{"formula": "SiH4 adsorbed on the Mo(110) surface precovered with 10.7 × 10^14 Si atoms/cm²", "case": "surface cell area 1.12 nm²", "xc": "rev-vdW-DF2", "Si-H bond length within the adsorbate [Å]": 1.49}
{"formula": "SiHOC(CF3)(CHC(CF3)(O))(ads) on Rh(111)", "xc": "rev-vdW-DF2", "Si-H bond length within the adsorbate [Å]": 1.50, "longest C-F bond length within the adsorbate [Å]": 1.36}
{"formula": "SiH4/CoSi2(111) (Si-terminated, Si precoverage 16.1 nm⁻²)", "case": "surface cell area 1.12 nm²", "xc": "rev-vdW-DF2", "Si-H bond length within the adsorbate [Å]": 1.49}
{"formula": "SiH3Br on Si-terminated TaSi2(10-12)", "xc": "rev-vdW-DF2", "Si-H bond length within the adsorbate [Å]": 1.49, "Si-Br bond length within the adsorbate [Å]": 2.25}